Q: What does DFT (PBEsol) give for the (0001) surface of Mn3Pt in P63/mmc (6.0 Å film) (remark: doubtful)?
A: The work function is 5.33 eV.

Q: What does DFT-LDA give for the (010) surface of CoNiSi2 in Pmn21 (15.6 Å film)?
A: The work function is 4.96 eV.

Q: What does LAK give for a sheet of WMoS2Te2 in Cm (3 layers) (remark: doubtful)?
A: The work function is 3.04 eV.

Task: estimate the DFT (PBEsol) result for tetragonal Pt₂Si(100) in I4/mmm (11.9 Å thick layer).
Answer: work function 5.27 eV
Measurements on Pt2Si (I4/mmm) find a work function of 5.6 eV (approximate mid-value of reported values).

Task: estimate the DFT (PBE) result for the (11-20) surface of ZrTiGe2 in R-3m (5.7 Å film).
Answer: work function 4.25 eV

Task: estimate the DFT-LDA result for a substitutional Ge impurity at the In site in a sheet of InS (with 25% germanium) (remark: doubtful).
Answer: work function 4.55 eV

Q: What does PBE+D3(BJ) give for pyrite-type MgTe₂(111) (8.2 Å thick layer)?
A: The work function is 4.86 eV.

Q: What does DFT-LDA give for a two-dimensional crystal of 1T-TiSe₂ in P-3m1 (2L)?
A: The work function is 5.57 eV.

Task: estimate the DFT (PBEsol) result for tetragonal ScCu₂PS₂(100) in I4/mmm (3.7 Å thick layer).
Answer: work function 5.80 eV

Task: estimate the DFT-LDA result for trigonal NiCuIn(11-20) in P3m1 (6.5 Å thick layer).
Answer: work function 4.77 eV

Task: estimate the revPBE+D3(BJ) result for trigonal Te(10-11) in P3₁21 (11.6 Å thick layer).
Answer: work function 5.06 eV
When Te (P3121) is measured, the work function is 4.73 eV (thermal work function).

Q: What does PBE+rVV10L give for a two-dimensional crystal of mackinawite (FeS) in P4/nmm (thickness 1 layer)?
A: The work function is 4.89 eV.